First-principles data

Q: What does r²SCAN on r²SCAN+rVV10 geometries give for the reaction Si-O + HF → Si-F + H-O of one molecule with one Si-O bond in glassy La$_{2}$Si$_{2}$O$_{7}$ (at a representative 1.61 Å Si–O bond, attacked Si coordinated by 4 O, leaving O by 1 Si and 3 La at 94°, 96° and 145° to the bond) (remark: the same calculation in r2SCAN+rVV10 missed its lab check on reaction energies; a learned potential made the glass; other bonds change too; the search is unsure in glasses with a metal; the attacked bond doesn't fully break)?
A: The ΔE$_{rxn}$ (vs. free molecule + empty glass, negative = favourable) is 0.65 eV.

Q: What does optB88-vdW//rev-vdW-DF2 give for the reaction cyclo[CH(SiCl)CHCHCHCH]* → cyclo[CH(Si)CHCHCHCH]* + Cl* on Si-terminated Mo$_{5}$Si$_{3}$(110) (remark: not checked against measurements)?
A: The reaction energy relative to isolated adsorbed species, without coadsorbate interactions is -0.25 eV.

Q: What does optB88-vdW//rev-vdW-DF2 give for the reaction Ti(cyclo[CCHCHCHCHCH])(C6H6)* → Ti(C6H6)* + cyclo[CCHCHCHCHCH]* on Si-terminated TiSi(210) (axes b < c < a) (remark: this method puts whole depositions too far uphill; an adsorbate's ring lies on the surface, and has nearly left its metal)?
A: The reaction energy relative to isolated adsorbed species, without coadsorbate interactions is -0.07 eV.

Q: What does r²SCAN+rVV10 give for the reaction Ge-Se + NH3 → Ge-NH2 + H-Se of one molecule with one Ge-Se bond in glassy GeSe (lowest of all such bonds tested) (remark: this method missed its lab check on reaction energies; a learned potential made the glass)?
A: The ΔE$_{rxn}$ (vs. free molecule + empty glass, negative = favourable) is 0.42 eV.

Q: What does optB88-vdW//rev-vdW-DF2 give for the step CH$_{3}$OH* + O* → CH$_{3}$O* + OH* on Ru(0001) with a preadsorbed O coverage of 5.9 nm⁻² (surface cell area 1.02 nm²) (remark: not checked against measurements)?
A: The reaction energy relative to isolated adsorbed species, without coadsorbate interactions is 0.33 eV.

Q: What does RPBE//rev-vdW-DF2 give for SiH$_{3}$Cl(ad) → SiH$_{2}$Cl(ad) + H(ad) on Co/Si-terminated CoSi(100) precovered with CO at 3.4 × 10¹⁴ cm⁻² (surface cell area 1.17 nm²) (remark: not checked against measurements; it may split as it lands)?
A: The reaction energy relative to isolated adsorbed species, without coadsorbate interactions is -0.02 eV.

Q: What does RPBE//r²SCAN+rVV10 give for the reaction GeH2(g) → GeH2* (addition to dangling bonds; the Ge atom bridges the two sites) at the two atoms of one dimer (bare Ge and bare Ge) on otherwise Cl-terminated Ge(001)-(2×1) (2.56 nm² surface cell) (remark: not checked against measurements)?
A: The energy of reaction, from isolated reactants to product is -1.73 eV.

Q: What does rev-vdW-DF2//r²SCAN+rVV10 give for the ligand transfer F* + Hhfac → hfac* + HF, which hands hfac to the added Ga atom (originally bonded to 6 F) on GaF3(01-12) with one added GaF3 unit (2.01 nm² cell) (remark: not checked against measurements; a surface atom is also pulled from its site)?
A: The energy of reaction between the separated reactants and the separated products is -0.35 eV, the ΔE from separated reactants to adsorbed products, prior to desorption is -0.75 eV and the product desorption energy is 0.40 eV.

Q: What does rev-vdW-DF2//r²SCAN+rVV10 give for the reaction OH* → O* + H* (decomposition of an adsorbed fragment; the group's H moves to a surface N atom that is three or more bonds from its site, and its O atom bonds to a surface In atom that is two bonds from its site) at two bonded surface atoms (In-OH and N-H) on otherwise clean InN(10$\bar{1}$0) surface (1.61 nm² surface cell) (remark: not checked against measurements)?
A: The reaction energy is 0.20 eV and the ΔE$_{r}$ to the product at the lowest-energy site found is -0.18 eV.

Q: What does rev-vdW-DF2 give for the reaction Ti(CH$_{3}$C(CH$_{3}$)O)* → Ti* + CH$_{3}$C(CH$_{3}$)O* on Si/Ti-terminated Ti$_{5}$Si$_{3}$(0001) (remark: this method puts whole depositions too far uphill; the program warned about an electronic state)?
A: The reaction energy relative to isolated adsorbed species, without coadsorbate interactions is 0.06 eV.

Q: What does RPBE//r²SCAN+rVV10 give for the ligand transfer F* + TiCl4 → Cl* + TiFCl3, which hands Cl to a top Al atom (originally bonded to 3 O and 3 F; already with 2 Cl in place of as many F) on surface-fluorinated α-Al$_{2}$O$_{3}$(0001), 15.3 F nm⁻² (1.37 nm² surface cell) (remark: not checked against measurements; a state may be metastable)?
A: The energy change of reaction at infinite separation of reactants and products, using the lowest-energy form of the surface found is 1.34 eV.

Task: estimate the rev-vdW-DF2 result for the dissociation of adsorbed AlH(CH$_{3}$)$_{2}$ into adsorbed AlH(CH$_{3}$) and CH$_{3}$ on the Al-terminated NiAl(100) surface (remark: this method puts whole depositions too far uphill).
Answer: reaction energy relative to isolated adsorbed species, without coadsorbate interactions -0.66 eV

Task: estimate the r²SCAN+rVV10 result for the reaction In-O + HCl → In-Cl + H-O of one molecule with one In-O bond in glassy InGaZnO$_{4}$ (for cleavage of one typical In–O bond of length 2.2 Å, In center bound to 5 O, departing O bound to 2 Zn and 2 In, angles at O of 103°, 104° and 105° to the bond) (remark: this method missed its lab check on reaction energies; a learned potential made the glass; other bonds change too; the search is unsure in glasses with a metal; the molecule falls apart with no barrier).
Answer: ΔE$_{rxn}$ (vs. free molecule + empty glass, negative = favourable) 0.74 eV

Q: What does rev-vdW-DF2 give for the ring-opening step cyclo[CCCCHCHCH]* -> CCHCHCHCC* on the Rh(100) surface (remark: not checked against measurements)?
A: The reaction energy relative to isolated adsorbed species, without coadsorbate interactions is -1.45 eV.

Task: estimate the RPBE//rev-vdW-DF2 result for the reaction AlH(Cp)* → Al(Cp)* + H* on Al/Cu-terminated η2-CuAl(001) (axes b < c < a) (remark: this method puts whole depositions too far uphill).
Answer: reaction energy relative to isolated adsorbed species, without coadsorbate interactions 0.10 eV

Task: estimate the RPBE//rev-vdW-DF2 result for the reaction Hf(NH3)Cl3* → Hf(HCl)(NH2)Cl2* on Hf/N-terminated HfN(100) (remark: this method puts whole depositions too far uphill).
Answer: reaction energy relative to isolated adsorbed species, without coadsorbate interactions 1.57 eV